Calculated properties

crystal	symmetry	system	method	remark	energetic preference for the best step site over the best terrace site (positive for accumulation at steps) [eV]	ΔE_step per unit step length (I, terrace → step) [meV/Å]	base-10 logarithm of the occupation of the most favourable step site relative to the most favourable terrace site (dilute Boltzmann approximation, 25 °C)	base-10 logarithm of the occupation of the most favourable step site relative to the most favourable terrace site (dilute Boltzmann approximation, 200 °C)	base-10 logarithm of the occupation of the most favourable step site relative to the most favourable terrace site (dilute Boltzmann approximation, 400 °C)
Ru	P63/mmc	atomic I adsorbate on the (0001)-oriented surface, unreconstructed, with the B step (close-packed, with a triangular microfacet), on the vicinal (01-19) surface with terraces 10.5 Å wide on average, between A and B steps in turn, one I per 8.1 Å of step	r²SCAN+rVV10 on rescaled PBEsol geometries	this method missed its lab check	0.16	-19	2.6	1.7	1.2